Simulation summary

MgZnO2 (P-6m2), +3% biaxial strain in the (10-10) plane | rigid-ion Morse (force field) | E(ε) − E(0): 8.510 meV per atom | average in-plane stress (σxx + σyy)/2 (tensile > 0): 3.958 GPa
Pt3Al (Pm-3m), -1.5% uniaxial strain along [111] | MACE-MPA-0 (machine-learned potential) | E(ε) − E(0): 3.243 meV per atom | uniaxial stress σ (positive in tension): -4.605 GPa
monoclinic CaWO₄ (P2/c), -1.6% (100) biaxial strain | DFT-PBEsol | E(ε) − E(0): 3.421 meV per atom | average in-plane stress (σxx + σyy)/2 (tensile > 0): -2.767 GPa
Mg2Y6Ga3Si (I4mm), -2.4% biaxial strain in the (001) plane | MACE-MPA-0 (machine-learned potential) | E(ε) − E(0): 2.804 meV per atom | average in-plane stress (σxx + σyy)/2 (tensile > 0): -0.606 GPa
hexagonal PbTe (P6₃/mmc), (11-20) plane strained biaxially by +2.4%, remaining dimensions unchanged | TM | E(ε) − E(0): 11.65 meV per atom | average in-plane stress (σxx + σyy)/2 (tensile > 0): 2.180 GPa
cubic InN (F-43m), (110) plane strained biaxially by -4.5%, remaining dimensions unchanged | DFT-PBEsol | E(ε) − E(0): 67.47 meV per atom | average in-plane stress (σxx + σyy)/2 (tensile > 0): -16.89 GPa
monoclinic Ta₂Se₃ (P2₁/m), -1.2% (100) biaxial strain | MACE-MPA-0 (machine-learned potential) | E(ε) − E(0): 2.828 meV per atom | average in-plane stress (σxx + σyy)/2 (tensile > 0): -1.862 GPa
monoclinic KBiO₂ (C2/c), +2% (010) biaxial strain | DFT-PBEsol | E(ε) − E(0): 4.463 meV per atom | average in-plane stress (σxx + σyy)/2 (tensile > 0): 1.879 GPa
tetragonal ordered Hf₀.₂₅Zr₀.₅Ti₀.₂₅O₂ (P-42m), -0.5% (100) biaxial strain | DFT (r2SCAN) | E(ε) − E(0): 0.753 meV per atom | average in-plane stress (σxx + σyy)/2 (tensile > 0): -2.244 GPa
O1-NiO₂ (P-3m1), ε = +1.5% along [1-100], all other strain components zero | r2SCAN+D3(BJ) | E(ε) − E(0): 2.362 meV per atom | uniaxial stress σ (positive in tension): 5.635 GPa
tetragonal CaCu₂SiS₄ (I-42m), +1.6% [100] uniaxial strain | optPBE-vdW | E(ε) − E(0): 0.644 meV per atom | uniaxial stress σ (positive in tension): 0.634 GPa
alpha-Al, -3.6% [111] uniaxial strain | LAK (remark: doubtful: the k-mesh, or the interpolation on it, may be too coarse) | E(ε) − E(0): 11.03 meV per atom | uniaxial stress σ (positive in tension): -6.544 GPa